According to r2SCAN+rVV10, one He atom in amorphous phase of TiSi$_2$O$_6$ (static structure, most stable location in one simulation box, center-to-nearest-atom distance in undisturbed glass: 3.04 Å, shortest contact: He···O 3.03 Å) (remark: a learned potential made the glass) has a highest harmonic vibrational wavenumber of the guest in the rigid glass of 120 cm⁻¹ and a 2nd highest harmonic frequency of the guest (host atoms fixed) of 90 cm⁻¹.

According to ωB97M-V//r2SCAN+rVV10, the etch step (*NH)2(*O)SiF + HF(g) + NH3(g) → (*NH)(*O)SiF2···*NH2 + NH3(g) (HF adding across the Si-N back bond, with NH3 as the proton's relay; NH in place of two of the site's O neighbours) on α-cristobalite SiO2(101) with 4.9 single silanols per nm² (1.63 nm² cell) (remark: not checked against measurements) has an energy change of reaction, separated reactants to products after desorption of -0.50 eV, a reaction energy before product desorption, relative to the separated reactants of -0.94 eV and an E$_{des}$ of the gaseous product of 0.44 eV.